DFT results

monoclinic HfO2 (P21/c), Ca on Hf's site next to W on Hf's site, charge +1, spin 1/2, about C1 symmetry, nucleus: O with 3 Hf at 2.04 to 2.19 Å, 2.8 Å from the atom with the most spin / PBEsol on HSE06 geometries (remark: this charge is never the stable one) / isotropic ¹⁷O hyperfine coupling a -5.12 MHz / axial ¹⁷O hyperfine coupling b (A∥ = a + 2b) -10.6 MHz / net spin on the atom (in its Voronoi cell) 0.067 electrons
α-Al2O3 (R-3c), Hf on Al's site next to Si on Al's site, charge +1, spin 1/2, about C3 symmetry, nucleus: O with 1 Si at 1.68 Å and 3 Al at 1.91 to 2.10 Å, 1.68 Å from the atom with the most spin, mean of 3 alike / HSE (remark: this charge is never the stable one) / isotropic ¹⁷O hyperfine coupling a -28.0 MHz / axial ¹⁷O hyperfine coupling b (A∥ = a + 2b) -4.44 MHz / quadrupole coupling eQVzz/h of ¹⁷O -3.45 MHz / field-gradient asymmetry η 0.83 / net spin on the atom (in its Voronoi cell) 0.025 electrons / net s spin on the atom (in its PAW sphere) 0.003 electrons
β-gallium(III) oxide (C2/m, no. 12), Bi_Ga, charge +1, spin 1/2, on the Ga site with 6 O at a mean 2.00 Å, about Cs symmetry, nucleus: O with 3 Ga at 1.89 to 2.13 Å and 1 Bi at 2.20 Å, 2.2 Å from the atom with the most spin / HSE / isotropic ¹⁷O hyperfine coupling a -45.8 MHz / axial ¹⁷O hyperfine coupling b (A∥ = a + 2b) -17.6 MHz / net spin on the atom (in its Voronoi cell) 0.101 electrons / net s spin on the atom (in its PAW sphere) 0.006 electrons / net p spin on the atom (in its PAW sphere) 0.088 electrons
ordered Hf0.5Zr0.5O2 (Pc, no. 7), Ti_Hf–Y_Hf center, polar orthorhombic phase, Hf and Zr in alternate (001) planes, charge 0, spin 1/2, about C1 symmetry, nucleus: O with 2 Hf at 2.06 to 2.13 Å and 1 Zr at 2.18 Å, 2.7 Å from the atom with the most spin / r2SCAN on HSE06 geometries (remark: a lower, rearranged state exists; in a test radical the isotropic part was over 25% off the all-electron value) / isotropic ¹⁷O hyperfine coupling a -9.12 MHz / axial ¹⁷O hyperfine coupling b (A∥ = a + 2b) -8.63 MHz
monoclinic zirconium dioxide (P21/c, no. 14), Ti_Zr–Va_O center, charge -1, spin 1/2, on the O site with 3 Zr at a mean 2.09 Å, about C1 symmetry, nucleus: O with 3 Zr at 2.12 to 2.26 Å and 1 Ti at 2.18 Å, 2.18 Å from the atom with the most spin / DD-PBE0 on HSE06 geometries / isotropic ¹⁷O hyperfine coupling a 2.63 MHz / axial ¹⁷O hyperfine coupling b (A∥ = a + 2b) 1.98 MHz / net spin on the atom (in its Voronoi cell) 0.017 electrons
hexagonal germania, F_O–Hf_Ge center, charge 0, spin 1/2, about C1 symmetry, nucleus: O with 2 Ge at 1.74 to 1.75 Å, 3.37 Å from the atom with the most spin / r2SCAN on HSE06 geometries (remark: this charge is never the stable one; in a test radical the isotropic part was over 25% off the all-electron value) / isotropic ¹⁷O hyperfine coupling a -13.4 MHz / axial ¹⁷O hyperfine coupling b (A∥ = a + 2b) -1.16 MHz